First-principles data

aqueous [TeOF4(OH)]⁻ (octahedral, singlet) was studied in B3LYP-D4/C-PCM with 12 explicit outer waters, where its mean bond length from Te to F equals 1.944 Å, its mean bond length from Te to oxo equals 1.847 Å, its mean bond length from Te to hydroxide equals 1.916 Å, its number of hydrogen bonds donated to the outer waters equals 1 and its number of hydrogen bonds accepted from the outer waters equals 4.